DFT results

tetragonal Ba2CdSnH8 [P4mm, No. 99], (001) biaxial strain, ε = -3% by PBE+D3(BJ) => lattice strain perpendicular to the (001) planes 3.421 %
tetragonal ordered Sc0.6In0.4N [I4/mmm, No. 139], (001) biaxial strain, ε = -1% by DFT-PBEsol => lattice strain perpendicular to the (001) planes 0.778 %
tetragonal Cu2HgSiSe4 [I-4, No. 82], (001) biaxial strain, ε = -2.4% by DFT-PBE (remark: doubtful) => lattice strain perpendicular to the (001) planes 3.014 %
T′-Pr2CuO4, (001) biaxial strain, ε = +1% by DFT-PBE => lattice strain perpendicular to the (001) planes -0.541 %
tetragonal Ba2YCu3O8 [P4/mmm, No. 123], (001) biaxial strain, ε = -2% by DFT-r2SCAN => lattice strain perpendicular to the (001) planes 1.517 %
tetragonal Mn2PdZn [P4/mmm, No. 123], (001) biaxial strain, ε = +1% by DFT-PBE => lattice strain perpendicular to the (001) planes -1.661 %
argutite (GeO2), (001) biaxial strain, ε = -1% by DFT-PBEsol => lattice strain perpendicular to the (001) planes 0.660 %
tetragonal Fe6CoNi5 [P4/mmm, No. 123], (001) biaxial strain, ε = +1% by DFT-PBEsol => lattice strain perpendicular to the (001) planes -1.155 %
Ruddlesden-Popper Ba2SnO4 [I4/mmm, No. 139], (001) biaxial strain, ε = +3% by DFT-PBEsol => lattice strain perpendicular to the (001) planes -1.956 %
EuPdPtAs2 [P4/nmm], +1.5% biaxial strain in the (001) plane by DFT-PBE => lattice strain perpendicular to the (001) planes -1.800 %
tetragonal ordered Mg0.2Zn0.8O [I-4, No. 82], (001) biaxial strain, ε = +1% by DFT-PBEsol => lattice strain perpendicular to the (001) planes -1.566 %
Ba2SeS [P4/mmm], +3.6% biaxial strain in the (001) plane by DFT-PBEsol => lattice strain perpendicular to the (001) planes -1.027 %
tetragonal ZnCr2O4 [I4_1/amd, No. 141], (001) biaxial strain, ε = +2.25% by DFT-PBEsol => lattice strain perpendicular to the (001) planes -2.977 %
CuAu-ordered CuInSe2, (001) biaxial strain, ε = -2% by DFT-r2SCAN => lattice strain perpendicular to the (001) planes 2.604 %
YBaCuRuO5 [P4mm], +1.6% biaxial strain in the (001) plane by DFT-PBEsol => lattice strain perpendicular to the (001) planes -1.479 %
rutile SnO2, (001) biaxial strain, ε = +3% by DFT (LDA) => lattice strain perpendicular to the (001) planes -1.913 %